First-principles data

* Ti5Si3 [P63/mcm], 0.2 at.% excess Si: r2SCAN + dilute-defect thermodynamics (remark: this method missed its lab check on diffusion in compounds) effective activation energy at 300 °C of diffusion by the Si vacancy, formation plus migration (along c) 6.07 eV, effective activation energy at 300 °C of diffusion by the Ti vacancy, formation plus migration (along c) 3.40 eV
* tetragonal Zr2Si (dizirconium silicide) [I4/mcm], 0.2 at.% excess Zr: RPBE + dilute-defect thermodynamics (remark: the same calculation in r2SCAN missed its lab check on diffusion in compounds) effective activation energy at 300 °C of diffusion by the Si vacancy, formation plus migration (along c) 1.78 eV, effective activation energy at 300 °C of diffusion by the Zr vacancy, formation plus migration (along c) 6.09 eV, effective activation energy at 300 °C of diffusion by the Zr antisite-vacancy pair, formation plus migration (along c) 1.96 eV, effective activation energy at 300 °C of diffusion by the divacancy, formation plus migration (along c) 5.13 eV, effective activation energy at 300 °C of diffusion by the Si interstitial, formation plus migration (along c) 6.17 eV, effective activation energy at 300 °C of diffusion by the Zr interstitial, formation plus migration (along c) 5.52 eV
* orthorhombic Rh2Si [Pnma], 0.2 at.% excess Si: RPBE + dilute-defect thermodynamics (remark: the same calculation in r2SCAN missed its lab check on diffusion in compounds; a lower path may exist) effective activation energy at 300 °C of diffusion by the Si vacancy, formation plus migration (along b) 5.76 eV, effective activation energy at 300 °C of diffusion by the Rh antisite-vacancy pair, formation plus migration (along b) 9.12 eV, effective activation energy at 300 °C of diffusion by the divacancy, formation plus migration (along b) 4.40 eV